Simulation summary

With r2SCAN+rVV10, we obtain for bis(ethylbenzene)molybdenum adsorbed on a full inhibitor layer of butylphosphonic acid (bound by BuPO3H2 + OH* → PC4H10O3* + H2O; 5.4 per nm²), less one molecule per cell, on non-crystalline Al$_{2}$O$_{3}$ with 7.2 surface OH groups per square nanometer (1.11 nm² cell) (remark: not checked against measurements; crowded by its periodic images; one patch of a glass that a learned potential made; the reference layer relaxed to a lower form; the slab has a lower form) an energy of molecular adsorption, with negative values meaning bound of -0.89 eV.
With r2SCAN+rVV10, we obtain for AsH3 adsorbed on methylated amorphous SiO2 (a model of SiOCH), with 2.8 Si-CH3 and 1.4 OH per nm² (1.45 nm² cell) (remark: not checked against measurements; one patch of a glass that a learned potential made; the slab may have a lower form) an energy of molecular adsorption, with negative values meaning bound of -0.38 eV.
With r2SCAN+rVV10, we obtain for MoO2Cl2 adsorbed on a full inhibitor layer of ethanethiol (bound by EtSH → C2H5S* + ½ H2; 5.9 per nm²) on clean (110) facet of Mo (1.54 nm² cell) (remark: not checked against measurements; it binds more strongly between the inhibitors; the adsorbed precursor is ionized, so this holds only at about one per cell) an energy of molecular adsorption, with negative values meaning bound of -1.26 eV.
Calculations on tetrakis(dimethylamido)hafnium adsorbed on a full inhibitor layer of 1,2,4-triazole (bound by triazole → C2H3N3*; 3.8 per nm²) on clean (0001) facet of Ru (1.57 nm² cell) with rev-vdW-DF2//r2SCAN+rVV10 (remark: not checked against measurements) yield an energy of molecular adsorption, with negative values meaning bound of -0.76 eV.
Calculations on bis(ethylcyclopentadienyl)ruthenium adsorbed on a full inhibitor layer of ethanol (bound by EtOH → C2H5O* + ½ H2; 6.7 per nm²), less one molecule per cell, on bare TiN(100) (1.78 nm² cell) with rev-vdW-DF2//r2SCAN+rVV10 (remark: not checked against measurements; its electronic state is in doubt) yield an energy of molecular adsorption, with negative values meaning bound of -0.62 eV.
Calculations on dimethylbis(methylcyclopentadienyl)hafnium adsorbed on a full inhibitor layer of acetic acid (bound by AcOH + OH* → C2H3O2* + H2O; 6.7 per nm²) on amorphous HfO2 with 6.7 OH per nm² (1.19 nm² cell) with r2SCAN+rVV10 (remark: not checked against measurements; one patch of a glass that a learned potential made) yield an energy of molecular adsorption, with negative values meaning bound of -0.84 eV.
With HSE06-D3(BJ)//r2SCAN+rVV10, we obtain for tris(dimethylamino)silane adsorbed on a-Si$_{3}$N$_{4}$ with an areal density of 4.3 per nm² for NH$_{2}$ and 4.3 per nm² for NH (1.16 nm² cell) (remark: not checked against measurements; one patch of a glass that a learned potential made; the reference surface relaxed to a lower form; the slab has a lower form) an energy of molecular adsorption, with negative values meaning bound of -0.93 eV.
Calculations on tetrakis(dimethylamido)hafnium adsorbed on a full inhibitor layer of pyridine (bound by pyridine → C5H4N* + ½ H2; 4.7 per nm²) on clean (111) facet of Cu (1.48 nm² cell) with r2SCAN+rVV10 (remark: not checked against measurements) yield an energy of molecular adsorption, with negative values meaning bound of -0.65 eV.